Simulation summary

1. monoclinic indium gallium zinc oxide (space group P2/m), complex formed by a Sn atom occupying an In lattice site and an O self-interstitial, Ga and Zn ordered in rows, charge +1, C1 symmetry, local vibrational mode: the only one, mainly a stretch of O-O: HSE06 at r2SCAN's lattice (remark: its lab check passed, but had no case like this; the structure may be metastable in r2SCAN) harmonic frequency 1089 1/cm
2. SiClCH3* → SiCH3* + Cl* on Ni/Si-terminated NiSi(111): RPBE//rev-vdW-DF2 activation energy (Ea) relative to the adsorbed reactant state 0.45 eV
3. tausonite (strontium titanium trioxide), Ta atom occupying a Ti lattice site: r²SCAN Q_Bader(Ta), q = +1 2.99 e
4. oxygen vacancy near the Si4O5N2/Si(001) interface, 2.7 Å into the amorphous Si4O5N2 from interface 2, site bonded to 2 Si, EF at the VBM of Si, vs. O2 molecules: r²SCAN (remark: one site in one model; not checked against measurements) defect formation energy in charge state +1 6.77 eV, defect formation energy in charge state 0 5.99 eV